{"formula": "GaF3(01-12) with one added GaF3 unit", "case": "ligand transfer F* + Hacac → acac* + HF, which hands acac to the added Ga atom (originally bonded to 6 F), 2.01 nm² cell", "xc": "r²SCAN+rVV10", "O-Ga distance at the transition state (a bond that the reaction forms) [Å]": 1.87, "H-F distance at the transition state (a bond that the reaction forms) [Å]": 1.17, "H-O distance at the transition state (a bond that the reaction breaks) [Å]": 1.19, "F-Ga distance at the transition state (a bond that the reaction breaks) [Å]": 1.93, "lower bound on the transition state's imaginary frequency [cm-1]": 570}
{"formula": "clean GaP (001) 2×4 mixed-dimer structure", "case": "reaction H2O(g) → OH* + H* (dissociative adsorption; OH goes to the Ga atom and H to the P atom) at the two atoms of one dimer (bare Ga and bare P), in-plane supercell area of 2.36 nm²", "xc": "r²SCAN+rVV10", "O-Ga distance at the transition state (a bond that the reaction forms) [Å]": 1.95, "H-P distance at the transition state (a bond that the reaction forms) [Å]": 1.60, "O-H distance at the transition state (a bond that the reaction breaks) [Å]": 1.43, "lower bound on the transition state's imaginary frequency [cm-1]": 1017}